DFT results

With evGW0 from r²SCAN, we obtain for Zn$_{2}$TeSe [I-42d, No. 122] a minimum direct band gap (evGW0) of 2.71 eV. As measured, ZnSe0.5Te0.5 (alloy, F-43m) has a band gap of 2.3 eV.
With evGW0 from r²SCAN, we obtain for Ta$_{2}$Mg$_{2}$YLaCa$_{2}$O$_{12}$ [P1, No. 1] a minimum direct band gap (evGW0) of 7.22 eV.
Calculations on WCs$_{4}$S$_{5}$ [P2$_{1}$, No. 4] with evGW0 from r²SCAN yield a minimum direct band gap (evGW0) of 2.56 eV.
Calculations on NaAl(CO3)2 [R-3] with evGW0 from r²SCAN yield a minimum direct band gap (evGW0) of 9.91 eV.
With evGW0 from r²SCAN, we obtain for RbLiN$_{2}$O$_{6}$ [I-42d, No. 122] a minimum direct band gap (evGW0) of 8.71 eV.